| formula | symmetry | case | theory | result |
|---|---|---|---|---|
| β-Ga2O3 | - | defect pair of interstitial lithium and an indium dopant on a gallium site, charge +1, on the Ga site with 6 O at 1.94 to 2.07 Å, atom: In with 6 O at 2.07 to 2.21 Å, part of the defect | r²SCAN | Bader charge of In (ground state) 1.98 e |
| TiN | Fm-3m | indium diffusing interstitially | r²SCAN | Bader charge of In (at the transition state) 1.14 e; magnetic moment of In (at the transition state) 0 μB; relaxation volume (at the transition state) 30.5 Å³; shortest In-N distance (at the transition state) 1.94 Å; shortest In-Ti distance (at the transition state) 2.28 Å |
| Ge | - | defect pair of a substitutional phosphorus impurity and a substitutional indium impurity, at the measured lattice, charge 0, atom: In with 1 P at 2.56 Å and 3 Ge at 2.56 Å, part of the defect | r²SCAN | Bader charge of In (ground state) 0.51 e |